Calculated properties

Task: estimate the r²SCAN+rVV10 result for thallium gold sulfide (TlAuS) (Pmma).
Answer: density 9.29 g/cm^3, formation energy ΔEcp relative to the most competing phases 22 meV atom⁻¹ and E_coh 3.37 eV per atom

Task: estimate the r²SCAN+U result for Fe2Mo2O5F3 (Amm2).
Answer: density 5.17 g/cm^3 and formation energy ΔEcp relative to the most competing phases 62 meV atom⁻¹

Q: What does PBE give for cerium boride (CeB5) (P4/mmm)?
A: The density is 4.85 g/cm^3, the formation energy ΔEcp relative to the most competing phases is 225 meV atom⁻¹, the E_coh is 6.27 eV per atom and the total density of states (TDOS) at EF is 0.83 per eV per atom.

Q: What does r2SCAN give for Ni3CuAlSi3 (Pmm2)?
A: The density is 6.20 g/cm^3, the E_coh is 4.72 eV per atom and the total density of states (TDOS) at EF is 0.29 per eV per atom.

Q: What does PBE give for W3Cr3B2C (P-62m)?
A: The density is 12.85 g/cm^3, the E_coh is 6.68 eV per atom and the total density of states (TDOS) at EF is 0.25 per eV per atom.

Task: estimate the PBEsol result for platinum actinium oxide (Pt2AcO4) (I4_1/a).
Answer: density 11.91 g/cm^3 and total density of states (TDOS) at EF 0.69 per eV per atom

Q: What does r2SCAN give for CsNaS (P4/nmm)?
A: The density is 3.44 g/cm^3, the formation energy ΔEcp relative to the most competing phases is -41 meV atom⁻¹ and the E_coh is 2.86 eV per atom.

Task: estimate the r2SCAN result for lutetium copper iron oxide (Lu2CuFeO5) (Pmn2_1).
Answer: density 7.74 g/cm^3, formation energy ΔEcp relative to the most competing phases 16 meV atom⁻¹ and E_coh 6.17 eV per atom

Q: What does r2SCAN give for ZrMoAl (Cmcm)?
A: The density is 6.62 g/cm^3, the formation energy ΔEcp relative to the most competing phases is 24 meV atom⁻¹ and the total density of states (TDOS) at EF is 0.70 per eV per atom.

Task: estimate the r2SCAN result for V4S3Cl2 (R3m).
Answer: density 3.81 g/cm^3, formation energy ΔEcp relative to the most competing phases 5 meV atom⁻¹ and E_coh 4.80 eV per atom

Q: What does r²SCAN+rVV10 give for cesium lead gallium oxide (CsPb2GaO6) (C2/m)?
A: The density is 6.19 g/cm^3, the formation energy ΔEcp relative to the most competing phases is 53 meV atom⁻¹ and the E_coh is 4.11 eV per atom.

Task: estimate the r2SCAN result for strontium cobalt oxide (SrCo3O5) (Cmcm).
Answer: density 6.25 g/cm^3, formation energy ΔEcp relative to the most competing phases 148 meV atom⁻¹ and E_coh 4.94 eV per atom

Q: What does PBE give for NiHfN (P4/nmm)?
A: The density is 11.79 g/cm^3, the formation energy ΔEcp relative to the most competing phases is 11 meV atom⁻¹, the E_coh is 6.58 eV per atom and the total density of states (TDOS) at EF is 0.59 per eV per atom.

Task: estimate the r²SCAN+rVV10 result for Li2BaAs2 (I4/mmm).
Answer: density 4.60 g/cm^3, formation energy ΔEcp relative to the most competing phases -38 meV atom⁻¹ and E_coh 3.36 eV per atom

Task: estimate the r2SCAN result for NaNi4O4F (P2/m).
Answer: density 5.90 g/cm^3, formation energy ΔEcp relative to the most competing phases 95 meV atom⁻¹ and E_coh 4.62 eV per atom

Task: estimate the PBEsol result for tantalum tungsten molybdenum phosphide (Ta2WMo3P2) (C2).
Answer: density 12.55 g/cm^3 and total density of states (TDOS) at EF 0.52 per eV per atom

Task: estimate the PBE result for vanadium chromium carbide (V3Cr2C4) (Cmcm).
Answer: density 6.12 g/cm^3, formation energy ΔEcp relative to the most competing phases 67 meV atom⁻¹, E_coh 6.53 eV per atom and total density of states (TDOS) at EF 0.76 per eV per atom

Task: estimate the r²SCAN+U result for potassium vanadium oxide (KV3O6) (C2/c).
Answer: density 3.36 g/cm^3 and formation energy ΔEcp relative to the most competing phases 70 meV atom⁻¹

Task: estimate the r²SCAN+U result for double perovskite Ca2CrTaO6.
Answer: density 5.92 g/cm^3 and formation energy ΔEcp relative to the most competing phases -37 meV atom⁻¹

Task: estimate the r²SCAN+rVV10 result for lead mercury sulfide (Pb4HgS5) (C2).
Answer: density 7.63 g/cm^3, formation energy ΔEcp relative to the most competing phases 7 meV atom⁻¹ and E_coh 3.43 eV per atom

Q: What does r2SCAN give for MnFe2CoB4 (Pm)?
A: The density is 6.94 g/cm^3, the E_coh is 5.55 eV per atom and the total density of states (TDOS) at EF is 0.418 per eV per atom.

Task: estimate the PBE result for Rb4EuSi2Te6 (R3).
Answer: density 4.15 g/cm^3, formation energy ΔEcp relative to the most competing phases 4 meV atom⁻¹ and E_coh 3.07 eV per atom

Task: estimate the r2SCAN result for Li7SbO6 (R3).
Answer: density 3.44 g/cm^3, formation energy ΔEcp relative to the most competing phases 23 meV atom⁻¹ and E_coh 4.19 eV per atom

Q: What does PBE give for B2 ScZn (Pm-3m)?
A: The density is 4.87 g/cm^3, the formation energy ΔEcp relative to the most competing phases is -71 meV atom⁻¹, the E_coh is 2.99 eV per atom and the total density of states (TDOS) at EF is 0.99 per eV per atom.

Q: What does r²SCAN+rVV10 give for WOCl2 (C2/m) (no spin)?
A: The density is 5.94 g/cm^3, the E_coh is 4.99 eV per atom and the total density of states (TDOS) at EF is 0.256 per eV per atom.
Measurements on WOCl2 (monoclinic) find a density of 5.92 g/cm³.

Task: estimate the r2SCAN result for Ta3Co3B2P (P-62m).
Answer: density 12.39 g/cm^3, formation energy ΔEcp relative to the most competing phases 52 meV atom⁻¹, E_coh 6.60 eV per atom and total density of states (TDOS) at EF 0.40 per eV per atom

Q: What does r²SCAN+U give for manganese titanium oxide (Mn3Ti3O8) (Imm2)?
A: The density is 4.44 g/cm^3.

Task: estimate the r²SCAN+rVV10 result for lutetium cadmium selenide (Lu2CdSe4) (Fd-3m).
Answer: density 6.80 g/cm^3, formation energy ΔEcp relative to the most competing phases -5 meV atom⁻¹ and E_coh 4.75 eV per atom
Experiment gives it a density of 6.76 g/cm³ (spinel, X-ray density).

Task: estimate the r²SCAN+rVV10 result for manganese arsenide (Mn2As) (P4/nmm).
Answer: density 6.78 g/cm^3, formation energy ΔEcp relative to the most competing phases -42 meV atom⁻¹, E_coh 3.71 eV per atom and total density of states (TDOS) at EF 0.36 per eV per atom

Task: estimate the r2SCAN result for Ba2CuAuO2 (R-3m).
Answer: density 6.03 g/cm^3, formation energy ΔEcp relative to the most competing phases 152 meV atom⁻¹ and E_coh 4.55 eV per atom

Q: What does r²SCAN+U give for lithium lutetium iron oxide (Li2Lu2FeO5) (P2_1/m)?
A: The density is 7.39 g/cm^3 and the formation energy ΔEcp relative to the most competing phases is 60 meV atom⁻¹.

Task: estimate the r2SCAN result for uranium platinum gallium germanide (UPt2GaGe) (Cmme).
Answer: density 13.61 g/cm^3, formation energy ΔEcp relative to the most competing phases 13 meV atom⁻¹, E_coh 5.50 eV per atom and total density of states (TDOS) at EF 0.69 per eV per atom